compound; system; theory; remark; areal Bader charge density of the C [e/nm²]
MoSi₂(110)/C/MoSi₂(110) contact (C11b leads, 11.3 C atoms/nm²); listed from the bottom up, close-packed rows parallel; r²SCAN; "an idealized interface; a lower structure may exist"; -13.2